{"compound": "GaAlAs2", "space_group": "P3m1", "method": "DFT (PBEsol)", "orientationally averaged effective hole mass (harmonic average) [m_0]": 0.161}